Simulation summary

1. C2LiO6Sb (R-3), gap: HSE06, wavelength: 589, thickness: 500: r2SCAN with spin-orbit coupling, by independent particles and with the shift to HSE06's gap, at long wavelengths long-wave refractive index by independent particles with spin-orbit coupling 1.99, long-wave birefringence by independent particles with spin-orbit coupling 0.265
2. Ba2OTe (P4/nmm), gap: HSE06, wavelength: 589, thickness: 500: r2SCAN with spin-orbit coupling, by independent particles and with the shift to HSE06's gap, at long wavelengths long-wave refractive index by independent particles with spin-orbit coupling 2.21, long-wave birefringence by independent particles with spin-orbit coupling 0.055
3. Ca2P2Se6 (P21/c), gap: HSE06, wavelength: 589, thickness: 500: r2SCAN with spin-orbit coupling, by independent particles and with the shift to HSE06's gap, at long wavelengths long-wave refractive index by independent particles with spin-orbit coupling 2.50, long-wave birefringence by independent particles with spin-orbit coupling 0.081
4. Sr2AgPI2 (P63/mmc), gap: HSE06, wavelength: 589, thickness: 500: r2SCAN with spin-orbit coupling, by independent particles and with the shift to HSE06's gap, at long wavelengths long-wave refractive index by independent particles with spin-orbit coupling 2.41, long-wave birefringence by independent particles with spin-orbit coupling 0.267
5. IRaTe (P4bm), gap: HSE06, wavelength: 589, thickness: 500: r2SCAN with spin-orbit coupling, by independent particles and with the shift to HSE06's gap, at long wavelengths long-wave refractive index by independent particles with spin-orbit coupling 2.75, long-wave birefringence by independent particles with spin-orbit coupling 0.749
6. strontium tin telluride (Sr4SnTe5) (Imm2), gap: HSE06, wavelength: 589, thickness: 500: r2SCAN with spin-orbit coupling, by independent particles and with the shift to HSE06's gap, at long wavelengths long-wave refractive index by independent particles with spin-orbit coupling 2.80, long-wave birefringence by independent particles with spin-orbit coupling 0.310
7. Cl4Mg2Te2W (P3m1), gap: HSE06, wavelength: 589, thickness: 500: r2SCAN with spin-orbit coupling, by independent particles and with the shift to HSE06's gap, at long wavelengths long-wave refractive index by independent particles with spin-orbit coupling 2.65, long-wave birefringence by independent particles with spin-orbit coupling 0.578
8. MgTeCl6 (R3), gap: G0W0, wavelength: 230, thickness: 500: r2SCAN with spin-orbit coupling, by independent particles and with the shift to G0W0's gap, at long wavelengths long-wave refractive index by independent particles with spin-orbit coupling 1.99, long-wave birefringence by independent particles with spin-orbit coupling 0.044
9. BiC2LiO6 (R-3), gap: HSE06, wavelength: 589, thickness: 500: r2SCAN with spin-orbit coupling, by independent particles and with the shift to HSE06's gap, at long wavelengths long-wave refractive index by independent particles with spin-orbit coupling 1.96, long-wave birefringence by independent particles with spin-orbit coupling 0.246